Calculations on NiC<sub>2</sub>N<sub>2</sub>SeS in Cm, monoclinic with HISS yield a max. atomic spin moment m<sub>s</sub> of 1.624 μB.
Calculations on MgNi2AuN in P4/mmm with PET-OMat-S (machine-learned potential) yield a lowest optical-branch frequency at the BZ center (negative for an imaginary mode) of 96.74 cm^-1.
Calculations on Zn<sub>2</sub>KBO<sub>3</sub>Cl<sub>2</sub> in R32, rhombohedral (-0.75% (0001) biaxial strain) with SevenNet-l3i5 (machine-learned potential) yield a strain energy per atom of 0.724 meV/atom and a ⟨σ<sub>∥</sub>⟩ (tension positive) of -0.713 GPa.
With DFT (PBEsol), we obtain for K2NaAgO2 in P-4m2 an average volume per atom of 16.6 A^3/atom.
Calculations on RbLiTlSb in R3m with AM05 yield an average volume per atom of 34.2 A^3/atom.
Calculations on In<sub>3</sub>P<sub>2</sub>Sb in P3m1, trigonal with DFT (r2SCAN) yield a lowest optical-branch frequency at the BZ center (negative for an imaginary mode) of 36.96 cm^-1, a mean κ<sub>lat</sub> (T = 300 K) of 14.43 W/(m·K), a 300 K lattice thermal conductivity (LTC) transverse to the c axis of 15.67 W/(m·K), a phonon thermal conductivity along the c-axis at 300 K of 11.94 W/(m·K) and an orientation-averaged phonon thermal conductivity at 300 K for isotopically pure material of 14.49 W/(m·K).
Calculations on Al<sub>3</sub>P<sub>2</sub>As in I-4m2, tetragonal (+3% biaxial strain parallel to (001), zero out-of-plane strain) with DFT (r2SCAN) yield an average nearest-neighbor distance ⟨d<sub>NN</sub>⟩ of 2.438 Å, a shortest As nearest-neighbour distance of 2.483 Å and a first-shell As bond distance (max.) of 2.483 Å.
With HSE12+SOC, we obtain for intermetallic ScPt<sub>7</sub> in Fm-3m, cubic an average volume per atom of 15.4 A^3/atom.